Simulation summary

formula & system & method & remark & result \\
\hline
Ru(acac)2(CO) adsorbed on Ru(10-11) & acac: acetylacetonate & RPBE//rev-vdW-DF2 & the same calculation in rev-vdW-DF2 missed its lab check; some starts fell apart, so it may be short-lived & formation energy referenced to solid Ru and gas-phase CH4, H2O and H2 14.14 eV \\
one F atom replacing one O atom in a-InGaZnO4 at a reduced density of 4.75 g/cm³ & O site originally coordinated by Ga (1.82 Å) and two In (2.15, 2.16 Å), EF at the CBM, referenced to ½F2 and ½O2 & DD-PBE0 & a learned potential made the glass; not checked against measurements; one site in one model; includes a lasting rearrangement of the glass & E_f (q = -1) -0.86 eV \\
adsorbed Mo(CH3C(CH2)(CH3)N) on Mo(321) & - & r2SCAN+rVV10//rev-vdW-DF2 & the same calculation in rev-vdW-DF2 missed its lab check & formation energy referenced to solid Mo and gas-phase CH4, NH3 and H2 1.82 eV \\